Simulation summary

Formula & Space group & System & Method & Smallest-magnitude principal ⁹Be hyperfine value [MHz] & Principal hyperfine value of Be-9, middle in magnitude [MHz] & Largest-magnitude principal ⁹Be hyperfine value [MHz] \\
\hline
diamond cubic Si & Fd-3m & interstitial Be, charge +1, spin 1/2, about D3d symmetry, nucleus: Be with 6 Si at 2.29 to 2.30 Å, part of the defect and with the most spin & HSE06 & -10 & -10 & -21.8 \\